Computed values

| compound | space group | system | theory | remark | result |
|---|---|---|---|---|---|
| HfSiO₄ (hafnium(IV) silicate) | No. 141 | Sr atom occupying a Si lattice site (Sr_Si) | DD-RSH-CAM | this charge state isn't settled | closest strontium–oxygen distance, charge state +1 2.23 Å; off-centre displacement of the Sr atom at charge +1 0.78 Å; closest strontium–oxygen distance, charge state 0 2.17 Å; off-centre displacement of the Sr atom at charge 0 0.77 Å; closest strontium–oxygen distance, charge state -2 2.15 Å; off-centre displacement of the Sr atom at charge -2 0.69 Å |
| α-gallium sesquioxide | No. 167 | Sr atom occupying a Ga lattice site (Sr_Ga) | DD-RSH-CAM | - | closest strontium–oxygen distance, charge state +3 2.26 Å; off-centre displacement of the Sr atom at charge +3 0.65 Å; closest strontium–oxygen distance, charge state +1 2.24 Å; off-centre displacement of the Sr atom at charge +1 0.52 Å; closest strontium–oxygen distance, charge state -1 2.20 Å; off-centre displacement of the Sr atom at charge -1 0.38 Å |